Calculated properties

HSE06 on r2SCAN geometries run on amorphous In-Ga-Zn oxide (In:Ga:Zn = 2:1:1), hydroxyl's O at interstitial H (charge +1) (remark: such values missed their lab check; a learned potential made the glass; some sites aren't minima in HSE06; some sites include a lasting rearrangement of the glass) finished: ¹⁷O C_Q magnitude (mean of 33 sites) = 5.34 MHz, min abs(C_Q) of ¹⁷O over 33 sites = 2.94 MHz, largest absolute ¹⁷O quadrupole coupling constant C_Q among 33 sites = 7.54 MHz, 1σ scatter of absolute ¹⁷O C_Q values over 33 sites = 1.07 MHz, average absolute ¹⁷O quadrupole coupling constant C_Q for the 7 sites where O is bonded to 2 In and 1 Zn = 5.17 MHz, size of the quadrupole coupling C_Q of ¹⁷O, mean over the 8 sites where it's bonded to 3 In = 5.70 MHz
HSE06 run on V_O–N pair near the monoclinic HfO2(001)/amorphous SiO2 heterointerface, interface 1, 5.9 Å deep in the monoclinic HfO2 (remark: one site in one model; this method missed its lab check) finished: E_t − E_V (+4/+3, m-HfO2) = 1.01 eV, E_t − E_V (+3/+2, m-HfO2) = 1.17 eV, E_t − E_V (+2/+1, m-HfO2) = 1.53 eV, E_t − E_V (+1/-1, m-HfO2) = 2.10 eV
ωB97M-V//ωB97X-D3(BJ) run on gaseous Zr(tBu)(OMe)3, name: (tert-butyl)trimethoxozirconium (remark: not checked against measurements) finished: vertical IP = 7.62 eV, IE_ad = 6.83 eV
r2SCAN run on Ni migration in bulk Rh (remark: this method missed its lab check) finished: ΔE_sub of Ni relative to the most stable Ni state there = 0.00 eV, energy of the Ni_Rh–V_Rh pair relative to the most stable Ni state there = 1.80 eV